{"compound": "trigonal Sr3Ta2NbO9", "space_group": "P-3m1, #164", "method": "DFT (PBE)", "remark": "doubtful: it includes the strain energy of another functional's geometry", "E_mix (ref. SrTaO3 and SrNbO3, both Pm-3m) [meV atom⁻¹]": -12.81}